OH-terminated amorphous TiO2 (4.1 OH nm⁻²), H2O adsorbed on a full inhibitor layer of trimethoxy(propyl)silane (bound by Si(nPr)(OMe)3 + H* → SiC5H13O2* + CH4O; 2.0 per nm²), 1.46 nm² cell, gas at 10 Pa by transition-state theory on rev-vdW-DF2//r2SCAN+rVV10 (remark: r2SCAN+rVV10 missed its lab check on layers' densities and losses; one patch of a glass that a learned potential made; the reference surface relaxed to a lower form) → log10(θ) at adsorption-desorption equilibrium for the intact molecule, 250 °C, reactions ignored -5.3
pristine TiC(100), MoO2Cl2 adsorbed, 1.21 nm² cell, gas at 10 Pa by transition-state theory on rev-vdW-DF2//r2SCAN+rVV10 (remark: not checked against measurements) → log10(θ) at adsorption-desorption equilibrium for the intact molecule, 250 °C, reactions ignored 0.0
OH-terminated amorphous SiO2 (4.1 OH nm⁻²), Si2Cl6 adsorbed on a full inhibitor layer of (dimethylamino)trimethylsilane (bound by SiMe3(NMe2) + H* → SiC3H9* + C2H7N; 2.8 per nm²), less one molecule per cell,, 1.45 nm² cell, gas at 10 Pa by transition-state theory on HSE06-D3(BJ)//r2SCAN+rVV10 (remark: not checked against measurements; one patch of a glass that a learned potential made; the slab has a lower form; with estimated vibrations) → log10(θ) at adsorption-desorption equilibrium for the intact molecule, 400 °C, reactions ignored -8.7
bare molybdenum(110), MoCl5 adsorbed on a full inhibitor layer of pyrrole (bound by pyrrole → C4H4N* + ½ H2; 4.6 per nm²), less one molecule per cell,, 1.54 nm² cell, gas at 10 Pa by transition-state theory on r2SCAN+rVV10 (remark: not checked against measurements; the inhibitors move aside, over an unknown barrier; with estimated vibrations) → log10(θ) at adsorption-desorption equilibrium for the intact molecule, 400 °C, reactions ignored 0.0
amorphous Si3N4 with 4.3×10¹⁴ cm⁻² NH2 and 4.3×10¹⁴ cm⁻² NH, MoO2Cl2 adsorbed on a full inhibitor layer of acetylacetone (enol) (bound by Hacac + NH2* → C5H7O2* + NH3; 3.4 per nm²), 1.16 nm² cell, gas at 10 Pa by transition-state theory on optB88-vdW//r2SCAN+rVV10 (remark: not checked against measurements; one patch of a glass that a learned potential made; the slab has a lower form; with estimated vibrations) → log10(θ) at adsorption-desorption equilibrium for the intact molecule, 400 °C, reactions ignored -6.7
bare tungsten(110), HfI4 adsorbed on a full inhibitor layer of 3-hexyne (bound by hexyne → C6H9* + ½ H2; 3.4 per nm²), 1.48 nm² cell, gas at 10 Pa by transition-state theory on r2SCAN+rVV10 (remark: not checked against measurements; with estimated vibrations) → log10(θ) at adsorption-desorption equilibrium for the intact molecule, 250 °C, reactions ignored -9.1
OH-terminated amorphous HfO2 (6.7 OH nm⁻²), butanethiol adsorbed, 1.19 nm² cell, gas at 10 Pa by transition-state theory on rev-vdW-DF2//r2SCAN+rVV10 (remark: not checked against measurements; one patch of a glass that a learned potential made) → log10(θ) at adsorption-desorption equilibrium for the intact molecule, 250 °C, reactions ignored -5.5
bare cobalt(0001), bis(cyclopentadienyl)cobalt adsorbed on a full inhibitor layer of aniline (bound by aniline → C6H6N* + ½ H2; 2.0 per nm²), 1.47 nm² cell, gas at 10 Pa by transition-state theory on optB88-vdW//r2SCAN+rVV10 (remark: not checked against measurements; its electronic state is in doubt; the inhibitors move aside, over an unknown barrier; with estimated vibrations) → log10(θ) at adsorption-desorption equilibrium for the intact molecule, 250 °C, reactions ignored -2.3